Calculations on ZnEt2 adsorbed on fluorinated MgO(111), with 13.1 bridging F per nm² (coverage 1.09 per nm², intact) with r²SCAN+rVV10 yield an E$_{def}$(surface) of 0.00 eV, an adsorbate preparation energy of 0.00 eV, an adsorbate-surface interaction energy relative to the deformed fragments of -0.40 eV and an E$_{c}$^nl contribution to E$_{ads}$ of -0.30 eV. With ωB97M-V/SMD//B3LYP-D4, we obtain for aqueous In-N scission with the HF/H$_{3}$O⁺ pair as the etchant (In(NH$_{2}$)$_{2}$(NH$_{3}$)-NHIn(NH$_{2}$)$_{2}$(NH$_{3}$) cluster for InN) (3 further explicit waters, etchant at 1 mol/L, its parts already together, a path on which the metal first binds the new group) (remark: this method missed its lab check; includes the metal's uptake of water; the metal may hold too few waters; forms with a further bridge, which can be much lower, were left out) an electronic energy ΔE of the prereaction complex referenced to the free reactants of -508.0 kJ mol⁻¹, an E$_{el}$(TS1, In-F formation) − E$_{el}$(separated reactants) of -477.1 kJ mol⁻¹, an electronic energy of the intermediate (bond intact, new non-water ligand on the metal) relative to separated reactants of -523.2 kJ mol⁻¹, a relative electronic energy of TS2 (In-N scission, separated reactants as zero) of -438.2 kJ mol⁻¹ and a product complex (PC) electronic energy relative to infinitely separated reactants of -509.5 kJ mol⁻¹. Calculations on H on O's site in a stack of monoclinic HfO2(010) between Mo(110) electrodes (9.7 Å from the electrode's outer plane at interface 1, in the monoclinic HfO2, at a site bonded to 3 Hf, 9.4×10¹³ per cm²) with LAK (remark: one site in one model) yield an equilibrium defect charge state at the electrode's Fermi level of 1 e, a Bader electron transfer from the defect to the electrode of 0.25 and a Bader charge on H of -0.66 e. With RPBE on r²SCAN geometries, we obtain for the Pd$_{\mathrm{Ti}}$ defect in NTi$_{2}$ [P4$_{2}$/mnm, No. 136] (rich limits set by the pure elements or spontaneous vacancies, ignoring other compounds) (remark: not checked against measurements) a heat of solution of bulk palladium at the Ti-rich limit of 2.62 eV and a heat of solution of bulk palladium at the N-rich limit of 0.84 eV. Calculations on H trapped at a vacancy of Co in CoSi [P213] (H next to 2 Co and 1 Si) with r2SCAN meta-GGA (remark: rough, from a coarse k-mesh) yield a defect relaxation volume of -0.5 Å3. With r²SCAN-D4/SMD//B3LYP-D4, we obtain for the aqueous cleavage of the Ge-Si bond of Ge(SiH3)2(OH)-SiH3 (a cluster model of SiGe) by NH2O⁻ (3 further explicit waters, etchant at 1 mol/L, associative path) (remark: this method missed its lab check; ωB97M-V's barriers for Ge and SiGe are far above those from measured etch rates) a Gibbs free energy barrier at 25 °C (largest rise from the reactants or any preceding minimum) of 96.1 kJ mol⁻¹ and a log₁₀(k$_{TST}$/s⁻¹) per bond (25 °C, [etchant] = 1 M) of -4.0. Calculations on the etch step (*O)SiF3 + HF(g) + iPrOH(g) → *OH + CH3(CH(CH3)(OH))(g) + SiF4(g) (HF breaking the last Si-O back bond, with iPrOH as the proton's relay; once the site has reacted with 2 HF) on a-SiO$_{2}$ surface with OH coverage of 4.1 nm⁻² (at the Si that starts bonded to F at 1.56, F at 1.57, F at 1.57 and O at 1.60 Å, whose 1.60 Å bond breaks, 1.45 nm² cell) with HSE06-D3(BJ)//r²SCAN+rVV10 (remark: one patch of a glass that a learned potential made; one site of one small amorphous model; the surface is metastable, as it has a lower form) yield a calculated E$_{g}$ of the thin slab before reaction, surface states included of 7.52 eV, a highest occupied level of the slab relative to the vacuum level before reaction of -9.15 eV, a position of the slab's lowest empty level prior to reaction, with the vacuum level set to zero of -1.63 eV, a calculated electronic band gap of the thin slab model at the end of the step, including surface states, with any evolved gas removed of 7.55 eV, an E$_{HOMO}$ − E$_{vac}$ of the slab (after the step, any gaseous product desorbed) of -9.04 eV and an E$_{LUMO}$ of the reacted slab (E$_{vac}$ = 0, any gas product removed) of -1.48 eV. With HSE06 at r²SCAN's lattice, we obtain for the Si$_{\mathrm{Hf}}$–Sr$_{\mathrm{Hf}}$ center in HfO$_{4}$Zr [Pc, No. 7] (polar orthorhombic phase, Hf and Zr in alternate (001) planes, charge -2, C1 symmetry) an interatomic distance d_Si–O from the defect Si, averaged over 4 adjacent O atoms of 1.670 Å. Calculations on the Br$_{\mathrm{O}}$ defect in YAG (Al$_{5}$O$_{12}$Y$_{3}$) with DD-RSH-CAM yield a shortest Br–O bond length, q = +5 of 1.69 Å, a bromine displacement from the lattice site in the +5 charge state of 1.14 Å, a shortest Br–Al bond length, q = +2 of 2.50 Å, a bromine displacement from the lattice site in the +2 charge state of 0.58 Å, a shortest Br–Al bond length, q = +1 of 2.31 Å and a bromine displacement from the lattice site in the +1 charge state of 0.33 Å. With PBEsol on r²SCAN geometries, we obtain for the K$_{\mathrm{Mo}}$ defect in CMo$_{2}$ [Pbcn, No. 60] (rich limits set by the pure elements or spontaneous vacancies, ignoring other compounds) (remark: not checked against measurements) a heat of solution of bulk potassium at the Mo-rich limit of 6.00 eV and a heat of solution of bulk potassium at the C-rich limit of 5.69 eV. Calculations on *SiH$_{3}$SiH$_{2}$ decomposition to *SiH$_{3}$ + *SiH$_{2}$ over the Ni/Si-terminated (010) facet of NiSi (lattice constants b < a < c) with RPBE//rev-vdW-DF2 (remark: further bonds break past the saddle) yield a transition-state energy relative to the adsorbed reactant of 0.28 eV. Calculations on the reaction O-H* + ZrCp(NMe2)3 → O-Zr(C5H5)(NMe2)2* + HNMe2 (first ligand exchange) on hydroxylated β-Ga$_{2}$O$_{3}$(010) with 5.8 terminal and 5.8 bridging OH/nm² (1.37 nm² cell) with transition-state theory on r²SCAN+rVV10 (remark: this method missed its lab check on barriers; a barrierless path may exist; a lower path may exist) yield a log10(k/s⁻¹) from the adsorbed state at 100 °C of 10.2, a log10(k/s⁻¹) from the adsorbed state at 200 °C of 10.5, a log10(k/s⁻¹) from the adsorbed state at 300 °C of 10.7 and a log10(k/s⁻¹) from the adsorbed state at 400 °C of 10.9. With r2SCAN meta-GGA, we obtain for the N$_{\mathrm{B}}$–N$_{\mathrm{B}}$ center in h-BN (at the measured lattice, charge 0, atom: N with 3 B at 1.44 Å, 3.1 Å from the defect) a ground-state Bader charge of N of -2.21 e and a N Bader charge variation ΔQ with respect to the perfect lattice of 0.01 e. Calculations on Ag at the (10-13)[1-210] symmetric tilt grain boundary in hcp Ru (one solute atom per 0.67 nm²) with r2SCAN meta-GGA (remark: not checked against measurements; the host has moments that may be an artifact) yield a segregation energy to the free surface, referenced to a substitutional solute in bulk Ru, most favourable site on either fracture surface (negative favours segregation) of -2.39 eV. Calculations on the Cd$_{\mathrm{Ti}}$ defect in cubic O$_{3}$SrTi [Pm-3m, No. 221] with r2SCAN meta-GGA yield a Bader charge on Cd for defect charge state q = 0 of 1.31 e and a Bader charge on Cd for defect charge state q = -2 of 1.33 e. Calculations on the Be$_{\mathrm{Si}}$–F$_{\mathrm{C}}$ center in 4H-CSi (4H polytype, charge +1, on the C site with 4 Si at 1.89 Å and the Si site with 4 C at 1.89 to 1.90 Å, atom: F with 2 Si at 1.91 to 1.92 Å, part of the defect) with HSE06 ΔSCF on r²SCAN geometries (remark: such values missed their lab check, which had only other elements) yield a F 1s core-level binding energy shift relative to substitutional F on the C site in charge state +1 of 0.28 eV. Calculations on diffusion of interstitial Cd in NTa$_{2}$ [P-31m, No. 162] with optB86b-vdW on r²SCAN geometries (remark: not checked against measurements) yield a migration barrier within the (001) plane of 1.19 eV, an E$_{m}$ (3D) of 2.86 eV and a solution energy at the highest saddle point, relative to bulk Cd of 9.83 eV. With r2SCAN meta-GGA, we obtain for an O atom (neighbours Ga at 1.85 Å (which has 4 O), Ga at 1.86 Å (4 O), Zn at 1.99 Å (4 O)) in amorphous ternary oxide containing gallium and zinc in a mole ratio of 2 to 1 (defect-free, quenched sample 8) (remark: not checked against measurements; a learned potential made the glass) an initial-state O 1s binding energy relative to the average for oxygen in the defect-free film of 0.15 eV. With harmonic transition-state theory on optB88-vdW//rev-vdW-DF2, we obtain for the reaction Cu(P(CH3)3)(Cp)* → Cu(P(CH3)3)* + (Cp)* on Al-terminated θ-CuAl2(001) precovered with 16.4 H per nm² (1.83 nm² cell) (remark: the same calculation in rev-vdW-DF2 missed its lab check on clean surfaces' barriers; the surface itself rearranges; the layer rearranges into a higher form than its reference, and a lower one may exist; the saddle has no imaginary mode on a rigid slab; may include a further rebuilding of the surface; may be too fast, as any rise to the separated fragments isn't counted) a log10(k$_{1}$/s⁻¹), forward step, T = 200 °C of 12.9, a log10(k$_{1}$/s⁻¹), forward step, T = 300 °C of 13.1 and a log10(k$_{1}$/s⁻¹), forward step, T = 400 °C of 13.1. Calculations on 2H-WSe$_{2}$ (space group P63/mmc) with F replacing 2.08% of the Se atoms (6.7×10²⁰ cm⁻³) (bulk layered crystal, periodic array of neutral dopants, at the undoped r2SCAN+rVV10 lattice, site symmetry m, no spin-orbit coupling) with TASK on r²SCAN+rVV10 geometries (remark: not checked against measurements; another form is close in energy, and other methods may prefer it) yield a host-core-aligned shift of the valence band maximum (VBM) with doping of -0.006 eV, a Bloch character retained by the valence band edge of 98 %, a VBM weight on F of 0.2 %, a valence-band-edge spin splitting ΔE$_{v}$ (minority − majority) of 0.022 eV, a ΔE$_{CBM}$ (doped minus undoped, host cores aligned) of 0.009 eV and a Bloch character retained by the conduction band edge of 92 %. With r2SCAN meta-GGA, we obtain for an O atom (bonded to 4 In; 3.35 Å from the defect) at an O vacancy holding one H (charge +1; as H on metal; the missing O was bonded to 3 In; nearest metals In at 2.1 Å, In at 2.2 Å, In at 2.2 Å, In at 3.0 Å and In at 3.5 Å) in a-In–Ga–Zn–O with cation ratio In:Ga:Zn = 4:1:1 (remark: such values missed their lab check; a learned potential made the glass) a ¹⁷O quadrupole coupling C_Q (eQV_zz/h) of -3.25 MHz and an EFG asymmetry parameter η of 0.66. With CCSD(T)//ωB97X-D3(BJ), we obtain for the gas-phase ligand-exchange reaction TaF$_{5}$ + BBr$_{3}$ → TaBrF$_{4}$ + BBr$_{2}$F (remark: not checked against measurements; part of the path wasn't followed, so the barrier may be higher; its basis overbinds saddles with such heavy atoms, so the barrier is probably too low) an activation enthalpy ΔH‡ at 298 K relative to separated reactants (singlet pathway) of -12.5 kJ mol⁻¹. With r²SCAN+rVV10, we obtain for a surface W atom (bonded to H and 10 W, and to Si of the adsorbate; level with the adsorbate-free surface's top heavy atom; one of 3 alike) beside intact adsorbed SiH4 on adsorbate-free W(110) (coverage 0.88 per nm²) (remark: partly dissociated, with a bond stretched by over 18%; at best metastable, as a reacted form is lower) a W–H bond length of 1.81 Å, a length of the shortest tungsten–tungsten bond of 2.72 Å, a largest bond length d(W–W) of 3.23 Å and an interatomic distance of the W-Si bond (substrate to adsorbate) of 2.51 Å. With HSE06 hybrid DFT, we obtain for the Hf$_{\mathrm{La}}$–Zr$_{\mathrm{La}}$ center in hexagonal La$_{2}$O$_{3}$ [P-3m1, No. 164] (charge +1, spin 1/2, about Cs symmetry, nucleus: La with 7 O at 2.36 to 2.79 Å, 6.49 Å from the atom with the most spin, mean of 2 alike) (remark: this charge is never the stable one; the isotropic part lacks core polarization) an A$_{iso}$(¹³⁹La) of 14.2 MHz and an anisotropic HF constant b of ¹³⁹La (defined by A∥ = a + 2b) of -0.25 MHz.